Simulation summary

[r2SCAN] TiMoN (space group P4/nmm): heat of formation = -1.2 eV atom⁻¹
[PET-MAD-S 1.6 (machine-learned potential)] TaNb2Al (space group P4/mmm): elastic stiffness coefficient c44 = 69.61 GPa, νH = 0.337, vL (polycrystal) = 4.881 km/s, polycrystalline transverse sound velocity = 2.419 km/s, Debye characteristic temperature from elastic data = 311.2 K